Calculated properties

DFT (r2SCAN) predicts that the neutral N vacancy (V_N) (next to 2 Hf and 3 Zr) in Hf₄Zr₃N₈ (No. 12) (30-site supercell) has an avg. 1NN radial relaxation around the defect (+ outward, − inward) of 0.075 angstrom and a maximum atomic displacement in the host lattice of 0.118 angstrom. r²SCAN+rVV10 gives the neutral Se vacancy (V_Se) (site 3 of 4) in Nb₂WReSe₈ (No. 25) (24-site supercell) an avg. 1NN radial relaxation around the defect (+ outward, − inward) of 0.019 angstrom and a maximum atomic displacement in the host lattice of 0.130 angstrom. DFT (r2SCAN) gives the neutral Se vacancy (V_Se) (site 2 of 4) in Pb₆SSe₄Te (No. 1) (36-site supercell) an avg. 1NN radial relaxation around the defect (+ outward, − inward) of -0.082 angstrom and a maximum atomic displacement in the host lattice of 0.361 angstrom. DFT (r2SCAN) gives the neutral Cu vacancy (V_Cu) in La₄Cu₄O₄SSe₃ (No. 99) (32-site supercell) an avg. 1NN radial relaxation around the defect (+ outward, − inward) of -0.043 angstrom and a maximum atomic displacement in the host lattice of 0.097 angstrom.